DFT results

At the r2SCAN meta-GGA level, K3B2Ta2NbO12 (space group Amm2) shows a me* of 0.65 m0.